DFT results

formula  symmetry  case  theory  remark  substitution energy [eV]
ordered BiSbSe1.5Te1.5  -  I at the Se position (3-fold site) in a sheet, sublattice concentration 1/6  PBEsol+D3  doubtful: it includes the strain energy of another functional's geometry  -0.11
Cu2ZnGaTe4  I-42m  Mn substituting for Cu, 1 in 8  DFT (PBEsol)  -  0.17
CuPdRhTi  Pmmm  Ta at the Ti position, sublattice concentration 1/8  HSE06 hybrid DFT  -  1.07
Sn3InLa12  P4/mmm  As at the Sn position (site 1 of 2), sublattice concentration 1/6  r2SCAN meta-GGA  -  -0.34
Sc4Mg5Ca  P4/mmm  La at the Sc position (next to 8 Mg and 6 Sc), sublattice concentration 1/16  HSE06 hybrid DFT  -  0.04
AgZn2GaSe4  Pm  Sn substituting for Ga, 1 in 4  HSE06 hybrid DFT  doubtful: it includes the strain energy of another functional's geometry  1.33
Pd2B  Pnnm  C at the B position, sublattice concentration 1/8  PET-MAD-S 1.6 (machine-learned potential)  -  1.98
beta-As2Te3  R-3m  S substituting for As, 1 in 14  PBEsol+D3  doubtful: it includes the strain energy of another functional's geometry  1.16
GaAl3P2Sb2  Cm  Ge substituting for Sb (site 2 of 2), 1 in 12  DFT (PBEsol)  -  0.51
HgAg2SiS4  Pmn21  Ga at the Hg position, sublattice concentration 1/4  DFT (PBEsol)  -  -0.06
Pd3CaSi2  Imm2  Ta at the Ca position (site 2 of 2), sublattice concentration 1/6  HSE06 hybrid DFT  -  3.56
Cr3Si-type SnMo3  -  Ge at the Mo position, sublattice concentration 1/24  r2SCAN meta-GGA  -  1.58
ZnCa2SrN  Pmmm  Ba at the Sr position, sublattice concentration 1/6  HSE06 hybrid DFT  -  0.33
ordered Hf0.5Zr0.5SSe  P2/m  P at the Se position (next to 3 Zr), sublattice concentration 1/8  SCAN+rVV10  doubtful: it includes the strain energy of another functional's geometry  2.25
SnGaHf4N2  P-6m2  Zr at the Hf position (site 2 of 2), sublattice concentration 1/16  DFT (PBEsol)  -  -0.15
CrB-type scandium monosilicide  -  W at the Sc position, sublattice concentration 1/14  r2SCAN meta-GGA  -  2.14